{"compound": "amorphous arsenic-tellurium-selenium (17 at.% As, 28 at.% Te and 55 at.% Se)", "method": "r2SCAN+rVV10", "remark": "a learned potential made the glass", "density [g/cm³]": 4.844, "Young's modulus [GPa]": 15.360, "mean coordination": 2.243, "mean bond length [Å]": 2.525, "formation energy [eV/atom]": 0.048}
{"compound": "amorphous C48H27B25 at 2.213 g/cm³", "method": "r2SCAN+rVV10", "remark": "a learned potential made the glass; the glass is under strong stress; this method failed its lab check; its conductivities tend to be low", "Allen-Feldman thermal conductivity (600 K) [W/(m K)]": 2.01}
{"compound": "amorphous In79Mg21 oxide", "method": "r2SCAN+rVV10", "remark": "a learned potential made the glass", "harmonic heat capacity (100 K) [J/(g K)]": 0.173, "harmonic heat capacity (150 K) [J/(g K)]": 0.257, "harmonic heat capacity (200 K) [J/(g K)]": 0.321, "harmonic heat capacity (250 K) [J/(g K)]": 0.368, "harmonic heat capacity (300 K) [J/(g K)]": 0.400, "harmonic heat capacity (400 K) [J/(g K)]": 0.440}
{"compound": "amorphous zirconium-tungsten-aluminum (54 at.% Zr, 28 at.% W and 18 at.% Al)", "method": "r²SCAN", "remark": "a learned potential made the glass", "harmonic heat capacity (500 K) [J/(g K)]": 0.231, "harmonic heat capacity (600 K) [J/(g K)]": 0.233}
{"compound": "amorphous Ta22.4Bi4.2Ti3.6O69.7", "method": "r²SCAN", "remark": "a learned potential made the glass", "static dielectric constant": 21.607}
{"compound": "amorphous Si24Zn14.1O62", "method": "r2SCAN+rVV10", "remark": "a learned potential made the glass", "electronic dielectric constant": 2.55, "static dielectric constant": 6.31}
{"compound": "amorphous germanium-tellurium-sulfur (23 at.% Ge, 41 at.% Te and 36 at.% S)", "method": "r2SCAN with HSE06's shift", "remark": "a learned potential made the glass", "refractive index at 1550 nm": 3.224}
{"compound": "amorphous germanium-sulfur (18 at.% Ge and 82 at.% S)", "method": "r2SCAN+rVV10", "remark": "a learned potential made the glass", "electronic dielectric constant": 4.46, "static dielectric constant": 5.47}